DFT results

compound  space group  functional  result
monoclinic CoTa2P  P21/m, monoclinic  DFT-r2SCAN  Co spin moment magnitude (with SOC) 0.41 Bohr magnetons; net spin magnetisation including spin-orbit coupling 0.47 μB per formula unit
rhombohedral InYbBa3S6  R-3c, rhombohedral  r²SCAN+rVV10  Yb spin moment magnitude (with SOC) 0.68 Bohr magnetons; net spin magnetisation including spin-orbit coupling 0.90 μB per formula unit
Sr2CuOsO6  I4/m  r²SCAN+U  Cu spin moment magnitude (with SOC) 0.64 Bohr magnetons; Os spin moment magnitude (with SOC) 0.79 Bohr magnetons; net spin magnetisation including spin-orbit coupling 0.91 μB per formula unit
Zr3CoNiPtAl3  P-6  DFT-r2SCAN  Co spin moment magnitude (with SOC) 0.74 Bohr magnetons